First-principles data

1. HfZrO₄ (space group Pc), complex formed by substitutional W on the Hf site and substitutional Sc on the Hf site (W(Hf)–Sc(Hf)), +1 charge state, polar o-phase, Hf and Zr ordered on alternate (001) planes: r2SCAN (remark: such values missed their lab check, which had only other elements) Zr 3d initial-state CLS (binding-energy scale, perfect-crystal reference) of one atom at a distance of 3.0 Å from the defect centre 0.27 eV
2. monoclinic ZrO₂ (space group P2₁/c), complex formed by substitutional Si on the Zr site and substitutional La on the Zr site (Si(Zr)–La(Zr)), net charge -1 e: r2SCAN (remark: such values missed their lab check, which had only other elements) Zr 3d initial-state CLS (binding-energy scale, perfect-crystal reference) of one atom at a distance of 3.8 Å from the defect centre -0.55 eV, Zr 3d initial-state CLS (binding-energy scale, perfect-crystal reference) of one atom at a distance of 4.5 Å from the defect centre -0.23 eV, Zr 3d initial-state CLS (binding-energy scale, perfect-crystal reference) of one atom at a distance of 4.8 Å from the defect centre -0.54 eV
3. ZrSiO4 (space group I41/amd), P on Si's site next to a vacancy of Zr, charge -3: r2SCAN (remark: such values missed their lab check, which had only other elements) initial-state Zr 3d core-level shift (CLS) in binding energy vs. pristine bulk, mean over 2 atoms 4.3 Å from the defect centre -1.26 eV, Zr 3d initial-state CLS (binding-energy scale, perfect-crystal reference) of one atom at a distance of 4.5 Å from the defect centre -0.46 eV